Computed values

MnTe$_2$S$_6$ (space group C2/m) | rVV10 | shear modulus (Hill average): 12.92 GPa | Young's modulus (Hill average): 34.27 GPa | largest spin moment on one atom: 2.754 μB | Poisson's ratio (Hill average): 0.326
Ca$_4$K$_4$As$_3$P (space group I4mm) | MACE-MPA-0 (machine-learned potential) | shear modulus (Hill average): 10.65 GPa | Young's modulus (Hill average): 27.86 GPa | highest zone-centre vibration of the computed cell: 243.0 cm⁻¹ | energy of mixing from KCaAs and KCaP in the P4/nmm structure: 3.055 meV/atom | Poisson's ratio (Hill average): 0.307 | longitudinal speed of sound in a polycrystal: 3.963 km/s
InCsBr$_2$ (space group C2/c) | MACE-MPA-0 (machine-learned potential) (remark: doubtful: it relaxed to a cell whose proportions differ from the given one's by over 8%) | shear modulus (Hill average): 2.94 GPa | Young's modulus (Hill average): 7.88 GPa | Poisson's ratio (Hill average): 0.340 | longitudinal speed of sound in a polycrystal: 1.834 km/s | transverse speed of sound in a polycrystal: 0.903 km/s | elastic Debye temperature: 83.70 K
Sn$_6$SiO$_8$ (space group F$\bar{4}$3m) | PBEsol | shear modulus (Hill average): 21.28 GPa | Young's modulus (Hill average): 54.69 GPa | elastic constant C11: 61.46 GPa | elastic constant C12: 32.80 GPa
Sc$_3$C (space group R$\bar{3}$m) | MACE-MPA-0 (machine-learned potential) | shear modulus (Hill average): 31.70 GPa | Young's modulus (Hill average): 81.06 GPa | elastic constant C11: 155.8 GPa | elastic constant C12: 45.03 GPa | elastic constant C13: 26.09 GPa | elastic constant C33: 78.73 GPa
Ga$_6$In$_2$CdZn$_3$Sr$_3$ (space group C2) | PET-MAD-S 1.6 (machine-learned potential) | shear modulus (Hill average): 33.56 GPa | Young's modulus (Hill average): 82.80 GPa | highest zone-centre vibration of the computed cell: 219.0 cm⁻¹ | energy of mixing from SrZnInGa2 and SrZnCdGa2 in the Imm2 structure: -1.913 meV/atom | Poisson's ratio (Hill average): 0.234 | longitudinal speed of sound in a polycrystal: 3.962 km/s
Al$_5$Ni$_4$Co (space group C2/m) | MEAM (force field) (remark: doubtful: it relaxed to a cell whose proportions differ from the given one's by over 8%) | shear modulus (Hill average): 50.10 GPa | Young's modulus (Hill average): 135.8 GPa | Poisson's ratio (Hill average): 0.356 | longitudinal speed of sound in a polycrystal: 6.146 km/s | transverse speed of sound in a polycrystal: 2.909 km/s | elastic Debye temperature: 425.4 K
Pt$_2$WMo (space group C2/m) | PET-OMAD-S (machine-learned potential) | shear modulus (Hill average): 144.1 GPa | Young's modulus (Hill average): 372.2 GPa | highest zone-centre vibration of the computed cell: 217.9 cm⁻¹ | energy of mixing from MoPt and WPt in the Pmma structure: -2.449 meV/atom | Poisson's ratio (Hill average): 0.292 | longitudinal speed of sound in a polycrystal: 5.131 km/s
Ti$_4$Hf$_3$N$_7$ (space group R$\bar{3}$m) | SevenNet-l3i5 (machine-learned potential) | shear modulus (Hill average): 128.0 GPa | Young's modulus (Hill average): 331.3 GPa | elastic constant C11: 417.4 GPa | elastic constant C12: 180.8 GPa | elastic constant C13: 197.4 GPa | elastic constant C33: 428.7 GPa
CoTiGe (space group Pnma) | PET-OMat-S (machine-learned potential) | shear modulus (Hill average): 73.25 GPa | Young's modulus (Hill average): 189.9 GPa | highest zone-centre vibration of the computed cell: 308.6 cm⁻¹ | Poisson's ratio (Hill average): 0.297 | longitudinal speed of sound in a polycrystal: 5.950 km/s | transverse speed of sound in a polycrystal: 3.200 km/s
Zn2SeTe (space group I-42m) | Stillinger-Weber (force field) | shear modulus (Hill average): 30.19 GPa | Young's modulus (Hill average): 79.43 GPa | elastic constant C11: 104.8 GPa | elastic constant C12: 58.61 GPa | elastic constant C13: 55.07 GPa | elastic constant C33: 99.83 GPa
Ga$_2$S$_2$Te (space group I4$_1$md) | PET-MAD-S 1.6 (machine-learned potential) | shear modulus (Hill average): 22.77 GPa | Young's modulus (Hill average): 55.05 GPa | elastic constant C11: 66.17 GPa | elastic constant C12: 14.41 GPa | elastic constant C13: 15.44 GPa | elastic constant C33: 61.06 GPa
Ga$_2$Co$_3$Fe$_3$ (space group Pmmm) | MACE-MPA-0 (machine-learned potential) | shear modulus (Hill average): 81.24 GPa | Young's modulus (Hill average): 212.5 GPa | Poisson's ratio (Hill average): 0.308
Zn$_3$MgSe$_2$Te$_2$ (space group Cmm2) | PET-OMat-S (machine-learned potential) | shear modulus (Hill average): 20.63 GPa | Young's modulus (Hill average): 53.68 GPa | Poisson's ratio (Hill average): 0.301 | longitudinal speed of sound in a polycrystal: 3.893 km/s | transverse speed of sound in a polycrystal: 2.078 km/s | elastic Debye temperature: 228.9 K
BiFe$_2$SbO$_8$ (space group Immm) | PET-OMat-S (machine-learned potential) (remark: not the ground state) | shear modulus (Hill average): 71.02 GPa | Young's modulus (Hill average): 185.9 GPa | highest zone-centre vibration of the computed cell: 677.2 cm⁻¹ | energy of mixing from FeBiO4 and FeSbO4 in the Cmmm structure: 4.637 meV/atom | Poisson's ratio (Hill average): 0.308 | longitudinal speed of sound in a polycrystal: 6.261 km/s
Pd$_6$Pt$_2$AsP (space group Cm) | PET-MAD-S 1.6 (machine-learned potential) | shear modulus (Hill average): 46.84 GPa | Young's modulus (Hill average): 128.1 GPa | highest zone-centre vibration of the computed cell: 291.2 cm⁻¹ | energy of mixing from PtPd3P and PtPd3As in the C2/m structure: 3.795 meV/atom | Poisson's ratio (Hill average): 0.367 | longitudinal speed of sound in a polycrystal: 4.304 km/s